Simulation summary

Within PBEsol on r2SCAN geometries, Au migration by the interstitial mechanism in WSi2 [I4/mmm] (remark: not checked against measurements; may not be converged with the cell's size) is found to have a solution energy at the highest saddle (against bulk Au) of 7.82 eV.

Within ωB97M-V//r2SCAN+rVV10, trimethylindium adsorbed on a full inhibitor layer of (dimethylamino)trimethylsilane (bound by SiMe3(NMe2) + H* → SiC3H9* + C2H7N; 2.8 per nm²) on amorphous SiO2 film surface with an areal OH density of 4.1/nm² (1.45 nm² supercell) (remark: not checked against measurements; one patch of a glass that a learned potential made; the slab has a lower form) is found to have a molecular adsorption energy (negative if bound) of -0.71 eV.

Within r2SCAN (VASP), aluminum on a silicon site at a coherent twin boundary (CTB) on (111) in cubic silicon [No. 227] (q = -1, with respect to the same defect in the bulk) (remark: not checked against measurements) is found to have a site energy (1.2 Å from the fault's middle, in hexagonal stacking) of -0.025 eV, a site energy (2.0 Å from the fault's middle, in cubic stacking) of -0.017 eV, a site energy (4.3 Å from the fault's middle, in cubic stacking) of -0.003 eV, a site energy (5.1 Å from the fault's middle, in cubic stacking) of 0.004 eV and a site energy (7.5 Å from the fault's middle, in cubic stacking) of -0.001 eV.

An O atom (bonded to 1 In, 1 Ga and 2 Zn; 2.74 Å from the defect) at interstitial H (charge -1; as H on metal; nearest metals Zn at 1.6 Å, Zn at 1.8 Å, In at 2.7 Å, In at 2.7 Å and Zn at 3.2 Å) in InGaZnO4 in the amorphous state was studied in LAK on r2SCAN geometries (remark: such values missed their lab check; a learned potential made the glass; usually not the lowest form at this charge; includes a lasting rearrangement of the glass), where its quadrupole coupling C_Q of ¹⁷O equals 2.81 MHz.

A Zn atom (with a share of the trapped electrons; neighbours O at 2.01, 2.03 and 2.05 Å; nearest metal In at 2.70 Å; 3.5 Å from the defect) at interstitial H (charge -1; as a hydroxyl; nearest metals Ga at 2.3 Å, Ga at 2.4 Å, Ga at 2.5 Å, In at 2.5 Å and In at 2.8 Å) in amorphous 2:3:1 indium-gallium-zinc oxide was studied in r2SCAN ΔSCF (remark: not checked against measurements; a learned potential made the glass; it may ionize in a larger cell; metals trap two of the electrons, and in HSE06 such forms are almost never as stable as charge +1; without the cell's charged background, about 0.2 eV higher per unit of positive charge), where its core-level Zn 2p binding-energy shift (relative to its element's mean in the defect-free film) equals -0.60 eV.

the elementary step Mo(NH)Cl2* → Mo(NH)Cl* + Cl* on β-Mo2N(001) (Mo/N termination) was studied in r2SCAN+rVV10//rev-vdW-DF2 (remark: this method puts whole depositions too far uphill), where its reaction energy (each species adsorbed separately) equals -0.34 eV.

Within RPBE on rescaled r2SCAN geometries, an isolated [100] wire in vacuum, 1.21 nm in diameter, of tetragonal niobium phosphide [No. 109] (24-atom Nb12P12 repeat unit, axial transport at 300 K) (remark: not checked against measurements) is found to have a ballistic conductance of 6.31 G₀, a ballistic conductance per cross-sectional area of 0.420 ×10¹⁵ S/m², a ratio to the bulk's ballistic conductance per area of 6.77, a ratio to the bulk's conductivity (at the same constant relaxation time) of 3.85 and a share of the ballistic conductance in the majority spin channel of 61 %.

CN adsorbed on Si-terminated tetragonal MoSi2(112) (surface cell area 1.24 nm²) was studied in rev-vdW-DF2 (remark: not checked against measurements; the surface itself rearranges; at best metastable in rev-vdW-DF2; lies above a mixture of thinner and denser layers in rev-vdW-DF2), where its mean formation energy per adsorbate (6.5 per nm², against CH4(g), NH3(g) and H2(g)) equals 2.73 eV.

Within transition-state theory on rev-vdW-DF2//r2SCAN+rVV10, the reaction BuPO3H2 → PC4H10O3* + H* (BuPO3H2 = butylphosphonic acid) on amorphous HfO2 film surface with an areal OH density of 6.7/nm² (at a gas pressure of 10 Pa, in a 1.19 nm² simulation cell) (remark: this method missed its lab check on sticking probabilities; no saddle was found; one patch of a glass that a learned potential made) is found to have a log10 of the forward rate per site in s⁻¹, ignoring the reverse reaction (250 °C) of 4.3.

the elementary step CHCHC* + * → CHC* + CH* on Si-terminated TaSi2(10-12) was studied in harmonic transition-state theory on r2SCAN+rVV10//rev-vdW-DF2 (remark: the same calculation in rev-vdW-DF2 missed its lab check on barriers; the surface itself rearranges; a much lower path may exist), where its log10 of the forward rate constant in s⁻¹ (200 °C) equals -7.1, its log10 of the forward rate constant in s⁻¹ (300 °C) equals -3.5 and its log10 of the forward rate constant in s⁻¹ (400 °C) equals -1.0.

the reaction MoCp(CO)2(NO)* → Mo(CO)2(NO)* + (Cp)* on Mo(321) precovered with 1.8 (Cp) per nm² (surface cell area 1.67 nm²) was studied in rev-vdW-DF2 (remark: this method missed its lab check on clean surfaces' barriers; the barrier may be far too high, as the path may not begin at the reactant's lowest pose), where its energy of the transition state relative to the gas-phase reactant equals -4.09 eV.

Within r2SCAN-D4/SMD//B3LYP-D4 with 12 explicit outer waters, the aqueous equilibrium [Cu(H2O)6]²⁺ + C3H10N2 ⇌ [Cu(C3H10N2)(H2O)3]²⁺ + 3 H2O (ligand, in any protonation state: 1,3-diaminopropane) (remark: the same calculation in ωB97M-V/SMD missed its lab check; the method's mean absolute error on like measurements is 1.9 log units) is found to have a log10 of the binding constant at 25 °C of 15.6.

Within ωB97X-D3(BJ), the transition state for the protolysis reaction TaF5 + CH3CH(CH3)OH → Ta(CH3CH(CH3)O)F4 + HF in the gas phase (on the singlet potential energy surface) is found to have a magnitude of the imaginary frequency of 271 cm-1 and a total Hirshfeld charge on the first reactant's atoms of -0.11 e.

gaseous Ta(NtBu)F (name: (tert-butylimido)fluorotantalum) was studied in ωB97M-V//ωB97X-D3(BJ) (remark: spin-contaminated), where its Ta 6s share of the orbital emptied by vertical ionization equals 56 %, its Ta 5d share of the orbital emptied by vertical ionization equals 36 %, its share of the orbital emptied by vertical ionization that lies outside the free atoms' occupied shells equals 6 % and its root-mean-square radius of the orbital emptied by vertical ionization equals 1.7 Å.

Within RPBE, an ordered alloy with Sb substituting for 1 of 4 As atoms in gallium(III) arsenide [No. 216] (neutral Ga4As3Sb supercell, space group P-43m, uniaxial tension along [111], all other stress components relaxed) is found to have a true tensile stress (at 1% tensile strain) of 1.00 GPa, a true tensile stress (at 2.5% tensile strain) of 2.43 GPa, a true tensile stress (at 5% tensile strain) of 4.60 GPa, a true tensile stress (at 7.5% tensile strain) of 6.38 GPa, a true tensile stress (at 10% tensile strain) of 7.70 GPa and a true tensile stress (at 12.5% tensile strain) of 8.47 GPa.

The etch step (*N)SiF3 + FNO(g) → *N(NO) + SiF4(g) (FNO breaking the last Si-N back bond; once the site has reacted with 2 HF) on amorphous Si3N4 with F and NH surface densities of 4.3 and 4.3 nm⁻², respectively (reacting Si initially has nearest neighbors F at 1.57, 1.58 and 1.58 Å and N at 1.67 Å and loses its bond to the one at 1.67 Å, 1.16 nm² cell) was studied in r2SCAN+rVV10 (remark: one patch of a glass that a learned potential made; one site of one small amorphous model; the surface is metastable, as it has a lower form), where its calculated gap of the thin slab with its surface states (before the step) equals 4.21 eV.

one Br atom on free-standing monolayer h-BN with a four-atom hole (one N and its three neighbours) whose 6 rim atoms are replaced by O was studied in r2SCAN+rVV10 (remark: not checked against measurements), where its further energy gain over its best ordinary site (at a site away from the opening, at coarser settings) equals 0.18 eV.

SiMe3(NMe2) adsorbed on bare rutile TiO2(110) (undissociated, 0.87 molecules/nm²) was studied in r2SCAN+rVV10, where its deformation energy of the surface equals 0.43 eV, its deformation energy of the adsorbate equals 0.37 eV, its interaction energy of the deformed adsorbate and surface equals -1.97 eV and its nonlocal dispersion term of the adsorption energy equals -0.63 eV.

Within rev-vdW-DF2//r2SCAN+rVV10, the reaction OH* + aniline → NHPh* + H2O (surface group's replacement) on hydroxylated MgO(111), 13.1 bridging OH/nm² (0.91 nm² surface cell) (remark: not checked against measurements) is found to have an adsorption energy before reaction (negative if bound) of -0.50 eV.

Within binary-encounter-Bethe (BEB) theory on Hartree-Fock orbitals with an ωB97M-V threshold, gaseous MoH5 (name: molybdenum pentahydride) (remark: not checked against measurements; Hartree-Fock's electronic state may differ from DFT's) is found to have a total electron-impact ionization cross section at 10 eV of 0.0874 Å², a total electron-impact ionization cross section at 12 eV of 0.276 Å², a total electron-impact ionization cross section at 15 eV of 1.39 Å², a total electron-impact ionization cross section at 20 eV of 3.45 Å², a total electron-impact ionization cross section at 30 eV of 5.86 Å² and a total electron-impact ionization cross section at 50 eV of 7.36 Å².

Within r2SCAN+rVV10, polar orthorhombic (Pca21) Hf0.5Zr0.5O2 with Dy on 6.25% of the cation sites and compensating vacancies on 1.56% of the O sites (stress-free, one quasi-random Hf15Zr15Dy2O63 cell) is found to have a volume per cation site of 33.88 Å³ and a mean polar displacement of the anions from their fluorite sites of 0.273 Å.

Within ωB97M(2)//PBE0-D3(BJ), the gas-phase reaction Sn(tBu)(NMe2)3 → SnH(tBu)(NMe2)2 + MeN=CH2 (remark: not checked against measurements) is found to have an activation enthalpy at 298 K (one step) of 233.5 kJ/mol.

A C atom (in C2H6Al; bonded to 3 H and Al) of reacted AlMe3 (split into C2H6Al (on Ni and Si) and CH3 (on Si)) on bare (010) surface of NiSi (space group Pnma, b < a and b < c) (adsorbed at a surface density of 0.89 × 10¹⁴ per cm²) was studied in r2SCAN ΔSCF on r2SCAN+rVV10 geometries (remark: not checked against measurements; the thin slab distorts; the surface is metastable, as it has a lower form; other products may be lower), where its core-level C 1s binding-energy shift (relative to C bonded to 3 H and Al in gaseous AlMe3, after adding the adsorbate-free surface's work function) equals -1.48 eV, its initial-state part of the C 1s shift (relative to C bonded to 3 H and Al in gaseous AlMe3, after adding the adsorbate-free surface's work function) equals 0.41 eV and its final-state (screening) part of the C 1s shift (relative to C bonded to 3 H and Al in gaseous AlMe3, after adding the adsorbate-free surface's work function) equals -1.89 eV.

Within r2SCAN+rVV10, the 180° domain wall on (11-20) in wurtzite AlN (the armchair inversion boundary, at -2% biaxial strain across the polar axis) is found to have a mean bond length of Al (inside a domain) of 1.870 Å, a mean bond length of Al (at the wall) of 1.861 Å and a mean bond length of Al (at the moving wall's transition state) of 1.857 Å.

Within r2SCAN+rVV10, B substituting for Si at the coincidence interface of C54 TiSi2(001) with two sheets of graphene (substituting for Si 4.5 Å from the interface plane, one solute atom per 0.59 nm², matched at 1:4 surface cells, rotated by 0.1°, graphene strained by -2.8% and -3.4%, with a the shortest axis and c the longest) (remark: not checked against measurements; an idealized interface, with no sites tried inside the graphene; the solute relaxes over 1 Å off that site) is found to have a segregation energy from a substitutional site in bulk TiSi2 (negative if bound) of -0.66 eV.

TiSi2 [Cmcm] (0.2 at.% excess Ti) was studied in r2SCAN + transition-state theory with r2SCAN vibrations (remark: this method missed its lab check on diffusion in compounds; leaves out a mechanism that could be faster; a lower path may exist), where its Arrhenius activation energy at 300 °C of the net-transport (not tracer) diffusivity of whole formula units (along b) equals 5.95 eV, its log10 of the net-transport (not tracer) diffusivity of whole formula units in cm²/s at 100 °C (along b) equals -75.7, its log10 of the net-transport (not tracer) diffusivity of whole formula units in cm²/s at 300 °C (along b) equals -47.8, its log10 of the net-transport (not tracer) diffusivity of whole formula units in cm²/s at 400 °C (along b) equals -40.0, its prefactor of the net-transport (not tracer) diffusivity of whole formula units (along b) equals 40000 cm²/s and its activation volume of the net-transport (not tracer) diffusivity of whole formula units (along b) equals 2.16 atomic volumes.

aqueous Si-N scission with the HF/H3O⁺ pair as the etchant (Si(NH2)3-NHSi(CH3)3 cluster for SiCN) (3 additional explicit water molecules, 1 M preassociated etchant, associative pathway) was studied in LC-ωPBE-D3(BJ)/SMD//B3LYP-D4 (remark: this method missed its lab check), where its Gibbs energy of the third intermediate relative to the separated reactants (adduct, 25 °C) equals -162.7 kJ/mol, its Gibbs energy of the fourth transition state relative to the separated reactants (H transfer, 25 °C) equals -139.9 kJ/mol, its Gibbs energy of the fourth intermediate relative to the separated reactants (adduct, 25 °C) equals -136.6 kJ/mol, its Gibbs energy of the fifth transition state relative to the separated reactants (H transfer, 25 °C) equals -126.9 kJ/mol, its Gibbs energy of the fifth intermediate relative to the separated reactants (adduct, 25 °C) equals -150.8 kJ/mol and its Gibbs energy of the sixth transition state relative to the separated reactants (Si-N breaks, 25 °C) equals -110.3 kJ/mol.

Within r2SCAN + SOC + Boltzmann transport with a constant mean free path, A15 V3Sb (geometry optimized at the r²SCAN level) (remark: the same calculation in r2SCAN missed its lab check) is found to have an apparent carrier density from the size of the mean Hall coefficient at 295 K of 0.755 ×10²² cm⁻³ and a Hall mobility at 295 K per nm of mean free path of 2.61 cm²/(V s).

Within r²SCAN, cation-deficient wurtzite ZnO with 4.17% of cation sites vacant to compensate Si on 4.17% of cation sites (zero pressure, one Zn44Si2O48 SQS, single-domain state) (remark: not checked against measurements) is found to have a piezoelectric constant e33 of 1.18 C/m², a piezoelectric constant e31 of -0.61 C/m², a piezoelectric constant e15 of -0.47 C/m² and a piezoelectric constant e31,f of a clamped film of -1.18 C/m².

Within optB88-vdW//rev-vdW-DF2, the elementary step CH2NH2* → CH2* + NH2* on Al3Sc(111) with mixed Al/Sc termination (remark: not checked against measurements) is found to have a reaction energy (each species adsorbed separately) of -1.15 eV.

The N interstitial in c-indium(III) oxide (charge +2, C1 symmetry, local vibrational mode: the 3rd highest of 3, mostly of atoms other than the defect's N) was studied in PBEsol at r2SCAN's lattice (remark: its lab check passed, but had no case like this), where its harmonic wavenumber equals 740 cm-1.

Within PBE0-D3(BJ), gaseous ZrPh4 is found to have a dipole moment of 0.00 D, a HOMO energy of -7.13 eV, a calculated HOMO-LUMO gap of 5.38 eV, a zero-point energy of 942.3 kJ/mol, a standard entropy at 298 K of 689 J/(mol K) and a harmonic wavenumber of the strongest infrared band of 272 cm-1.